one-shot HSE06 on r2SCAN+rVV10 orbitals and geometries predicts that a freestanding ZrO2 membrane with (111) faces and 5 cation layers, derived from the polar oIII polymorph (Pca2_1) (polar axis ∥ c, 1 (3 O → 2 N)/46 Å² per face) (remark: not checked against measurements) has a change in ionisation energy from the bare film (from the bulk band edge, mean of both faces) of -0.93 eV.
one-shot HSE06 on r2SCAN+rVV10 orbitals and geometries gives a freestanding (001)-oriented antipolar Pbca Hf0.5Zr0.5O2 thin film with a thickness of 6 cation layers (10.0 x 5.2 x 5.1 Å reference cell for hkl, interleaved Hf and Zr planes, top and bottom surfaces each with 2 HF adsorbed per 53 Å² cell) (remark: not checked against measurements; the bare film is only metastable; sensitive to the arrangement of H) a change in ionisation energy from the bare film (from the bulk band edge, mean of both faces) of -0.02 eV.